First-principles data

According to hybrid DFT (HSE06), the neutral point defect Cuᵢ in hexagonal SrMgCu₂ (P6₃/mmc, No. 194) (relative to the pure elements, supercell of 32 atoms) (remark: doubtful: it includes the strain energy of another functional's geometry) has a formation enthalpy of 0.9 eV.
According to MACE-MPA-0 (machine-learned potential), a neutral Ti-on-Nb antisite in HfNbTi3C5 (R3m) (40-atom cell, from the pure elements) has a formation enthalpy of -0.6 eV.
At the hybrid DFT (HSE06) level, the neutral point defect V_O in monoclinic Ti₅O (C2/c, No. 15) (36-atom supercell, Ti-rich conditions) (remark: doubtful: it includes the strain energy of another functional's geometry) shows a formation enthalpy of 0.1 eV.
At the DFT (r2SCAN) level, the neutral point defect Ni_Au in trigonal Ni₂AuSn₂ (P3m1, No. 156) (relative to the pure elements, supercell of 30 atoms) shows a formation enthalpy of 0.1 eV.
At the AM05 level, the neutral point defect Te_Hg (site 3 of 3) in monoclinic MgCd₃Hg₃Te₇ (Cm, No. 8) (relative to the pure elements, supercell of 42 atoms) (remark: doubtful: it includes the strain energy of another functional's geometry) shows a formation enthalpy of 1.5 eV.
According to r2SCAN+D3(BJ), the neutral point defect V_Al in trigonal Ga₃AlSe₂S₂ (P3m1, No. 156) (relative to the pure elements, supercell of 32 atoms) has a formation enthalpy of 3.4 eV.
At the r2SCAN-L level, the neutral point defect Bᵢ in monoclinic Al₃B₅N₅P₃ (Cm, No. 8) (relative to the pure elements, supercell of 32 atoms) (remark: doubtful: it includes the strain energy of another functional's geometry) shows a formation enthalpy of 1.2 eV.
At the DFT (PBEsol) level, the neutral point defect Zr_Au in cubic Zr₆AuGa (Pm-3, No. 200) (relative to the pure elements, supercell of 32 atoms) shows a formation enthalpy of 2.7 eV.
At the DFT-LDA level, a neutral Nb vacancy in ScNb2Si2 (P4/mbm) (30-atom cell, from the pure elements) (remark: doubtful: it includes the strain energy of another functional's geometry) shows a formation enthalpy of 3.7 eV.
At the SevenNet-l3i5 (machine-learned potential) level, the neutral point defect V_Pt (site 3 of 4) in tetragonal Ca₂ScPt₇P₃ (I-4m2, No. 119) (relative to the pure elements, supercell of 26 atoms) shows a formation enthalpy of 1.2 eV.
At the DFT-LDA level, the neutral point defect S_Se (site 3 of 3) in monoclinic Hf₂Zr₂S₅Se₃ (Pm, No. 6) (relative to the pure elements, supercell of 24 atoms) (remark: doubtful: it includes the strain energy of another functional's geometry) shows a formation enthalpy of -0.6 eV.
At the DFT (PBEsol) level, the neutral point defect Ag_Ni (next to 6 Te) in trigonal Ni₂AgTe₃ (P-3m1, No. 164) (relative to the pure elements, supercell of 36 atoms) shows a formation enthalpy of 0.5 eV.